PET-MAD-S 1.6 (machine-learned potential) gives F_C (site 1 of 2) in monoclinic HfZr₄C₂N₃ [Cm] (1 of 6 replaced) a substitutional energy of -2.94 eV.